Computed values

- amorphous Si$_{3}$N$_{4}$ film surface with NH$_{2}$ and NH site densities of 4.3 and 4.3 nm⁻², respectively, reaction N-H* + MoO2Cl2 → N-MoO2Cl* + HCl at a full inhibitor layer of pivalic acid (bound by tBuCOOH + NH2* → C5H9O2* + NH3; 3.4 per nm²), 1.16 nm² cell, gas at 10 Pa: transition-state theory on HSE06-D3(BJ)//r2SCAN+rVV10 (remark: not checked against measurements; from a constrained structure, not a true saddle; its edge-sharing tetrahedra may be unusually reactive; one patch of a glass that a learned potential made; the slab has a lower form; with estimated vibrations) lg(k/s⁻¹) for the reaction starting from the adsorbed state, 400 °C -13.0
- gas-phase reaction CH2NH → HCN + H2: transition-state theory on r2SCAN-D4//PBE0-D3(BJ) with Lindemann falloff (remark: the same calculation in ωB97M-V missed its lab check on main-group rates) log10 of the rate constant in s⁻¹ at 300 °C in 100 Pa of N$_{2}$ -22.4
- Si(111) capped by a monolayer of H, one on each topmost Si, etch step (*Si)2SiCl2 + HCl(g) → (*Si)SiCl3 + *SiH (HCl breaking the Si-Si back bond; once the site has reacted with 1 HCl), 1.15 nm² cell: ωB97M-V//r2SCAN+rVV10 (remark: not checked against measurements) binding energy of the reactant on the surface before reaction (negative if bound) -0.20 eV, reaction energy ΔE$_{r}$ from the isolated reactants to the product -0.55 eV
- amorphous SiO$_{2}$ with a surface OH density of 4.1 nm⁻², band of the antisymmetric Si-O stretch of O bonded to two Si (one mode per cell) at the reacting site after the step O-H* + SiMe3Cl → O-SiMe2Cl* + CH4, 1.5 nm² cell: r2SCAN+rVV10 (remark: such values missed their lab check in r2SCAN+rVV10; one small patch, and a learned potential made the glass; the product may have lower forms) harmonic frequency 1146 cm^-1, vibrational wavenumber in the harmonic approximation with hydrogen exchanged for deuterium 1148 cm^-1
- SrTiO$_{3}$ (perovskite, 4 f.u. cell, 1 Zr in place of Ti), (001) film clamped to the lattice of LaNiO3, space group P4, pseudocubic axes a ≤ b: r2SCAN+rVV10 (remark: not checked against measurements; for one orientation of the dopants; the cell is polar, so this may be a frozen ferroelectric's response; omits the quantum motion that keeps real SrTiO3 non-polar; includes local shifts around the defects) ionic polarization calculated from formal charges 15.9 μC/cm2
- loss of one I atom from adsorbed SiHI$_{2}$ to the Co/Si-terminated CoSi(100) surface, leaving SiHI* and I*: harmonic transition-state theory on RPBE//rev-vdW-DF2 base-10 logarithm of the forward reaction rate constant in s⁻¹ at 200 °C 11.7, base-10 logarithm of the forward reaction rate constant in s⁻¹ at 300 °C 11.9, base-10 logarithm of the forward reaction rate constant in s⁻¹ at 400 °C 12.0
- TiN(001)/m-HfO$_{2}$(010)/TiN(001) stack with 3.7 excess O nm⁻² and an interstitial F, 10.7 Å from the electrode's outer plane at interface 1, in the monoclinic HfO2, 9.4×10¹³ per cm²: DFT-r2SCAN (remark: one site in one model) formal charge state of the defect at the electrode's E$_{F}$ -1 e, ΔN$_{Bader}$ of the electrode due to the defect (positive for electrons gained) -0.44, net atomic charge of F from Bader analysis -0.81 e, closest-neighbor bond length of the F atom, to Hf 2.18 angstrom
- gas-phase dissociative ionization e⁻ + FeCp(SiH3)(CO) → FeCp(CO) + SiH3⁺ + 2 e⁻: ωB97M-V//ωB97X-D3(BJ) (remark: not checked against measurements) E$_{th}$ (thermochemical, 0 K) 10.00 eV
- AlEt3 adsorbed on hydroxylated hexagonal La2O3(0001), with 10.0 OH per nm², coverage 0.83 per nm², intact: HSE06-D3//r2SCAN+rVV10 (remark: not checked against measurements; one of several forms of this termination; counts from the monomer, though the vapour can be largely dimers; the surface is metastable, as it has a lower form) adsorption energy (negative if bound) -2.67 eV
- single Sc atom on freestanding 1H-phase NbS$_{2}$ monolayer with two S vacancies on opposite faces at nearest sites, at the transition state for passing through: rev-vdW-DF2 sheet distortion energy (E$_{dist}$) 3.90 eV
- an O vacancy in amorphous In-Ga-Zn oxide (In:Ga:Zn = 3:2:1), 174-atom sample no. 1, Fermi level at the conduction band minimum, against ½O2: DFT-r2SCAN (remark: a learned potential made the glass; not checked against measurements) formation energy at the most stable site in charge state +2 2.15 eV, formation energy at the most stable site in charge state 0 2.56 eV
- the reaction BHN(C(CH3)(NCH3))(CH3)* → Me-amd* + BH* on Cu(111), Me-amd: N,N'-dimethylacetamidinate: optB88-vdW//rev-vdW-DF2 (remark: the same calculation in rev-vdW-DF2 missed its lab check) activation energy from the adsorbed reactant 1.09 eV
- zinc-blende GeSi [F-43m], interstitial F, ordered model, charge -1, no free-carrier scattering: PBEsol (partly with r2SCAN force constants) + T-matrix and Boltzmann transport (remark: the same calculation in r2SCAN missed its lab check on dopants that give free carriers; the real, disordered material conducts heat much less well) number density of defects degrading the 300 K lattice thermal conductivity by 10% 1.8e+19 cm^-3, number density of defects degrading the 300 K lattice thermal conductivity by 50% 2.8e+20 cm^-3
- the gas-phase dissociation HfH(NMe2) → Hf(NMe2) + H: ωB97M-V//ωB97X-D3(BJ) (remark: not checked against measurements; the spin-orbit correction may lower a closed shell slightly too much) BDE(0 K) 2.90 eV
- gas-phase dissociative electron attachment e⁻ + GaCl2(OPh) → GaCl(OPh)⁻ + Cl: B2GP-PLYP-D3(BJ)//ωB97X-D3(BJ) (remark: not checked against measurements) E$_{th}$ (thermochemical, 0 K) 1.11 eV
- Mo [Im-3m], (5 5 -2) surface, unreconstructed, vicinal to (110): r2SCAN+rVV10 on rescaled PBEsol geometries (remark: not checked against measurements) electron work function 4.23 eV